| compound | system | functional | remark | result |
|---|---|---|---|---|
| a free-standing (111) film of 6 cation layers cut from monoclinic (P21/c) HfO2 | bare, doped with 2 La for Hf and 1 O vacancy per 49 Å² cell, dopants in the middle layers | r2SCAN on r2SCAN+rVV10 geometries | not checked against measurements | solution energy (hexagonal La2O3 consumed, monoclinic HfO2 formed) 0.930 eV per La; magnitude of the dopant-induced change in the vacuum potential step across the slab 0.11 eV |
| slab model of the monoclinic ZrO2 (111) surface (P21/c, free-standing, 6 cation layers) | bare, doped with 2 La for Zr and 1 O vacancy per 49 Å² cell, dopants in the second cation layer | PBEsol on r2SCAN+rVV10 geometries | not checked against measurements | solution energy (hexagonal La2O3 consumed, monoclinic ZrO2 formed) 0.073 eV per La; doping-induced change in the vacuum level difference (dopant-side surface minus opposite surface) -0.58 eV |
| free-standing rutile (P42/mnm) TiO2(110) slab with 6 cation layers | 2×1 cell, bare, doped with 1 La for Ti and 1 F for O per 38 Å² cell, dopants in the middle layers | r2SCAN+rVV10 | not checked against measurements | solution energy (taking up hexagonal La2O3 and HF and giving off rutile TiO2 and H2O) 1.308 eV per La; magnitude of the dopant-induced change in the vacuum potential step across the slab 1.56 eV |
| a free-standing (101) film of 6 cation layers cut from tetragonal (P42/nmc) Hf0.5Zr0.5O2 | indexed on a 3.6 × 3.6 × 5.2 Å cell, Hf and Zr in alternate planes, with 2 H2O taken up on each face, doped with 2 La for Hf and 1 O vacancy per 45 Å² cell, dopants in the middle layers | one-shot HSE06 on r2SCAN+rVV10 orbitals and geometries | not checked against measurements; the doped film is only metastable | solution energy (hexagonal La2O3 consumed, monoclinic HfO2 formed) -0.170 eV per La |